DFT results

Crystal; Case; Theory; Remark; Isotropic hyperfine coupling constant a_iso for ¹¹⁵In [MHz]; Anisotropic ¹¹⁵In hyperfine interaction constant b (A∥ = a + 2b) [MHz]
cubic In2O3; C_O defect, charge +3, spin 1/2, about C1 symmetry, nucleus: In with 5 O at 2.04 to 2.33 Å, 3.8 Å from the atom with the most spin; PBEsol on HSE06 geometries; "this charge is never the stable one; the isotropic part lacks core polarization"; 265; 3.78
zinc-blende InP; P_In–Si_In pair, charge +2, spin 1/2, about Cs symmetry, nucleus: In with 4 P at 2.54 to 2.62 Å, 2.62 Å from the atom with the most spin, mean of 2 alike; r²SCAN on HSE06 geometries; "the isotropic part lacks core polarization; in a test radical the isotropic part was over 25% off the all-electron value"; -51.4; 0.67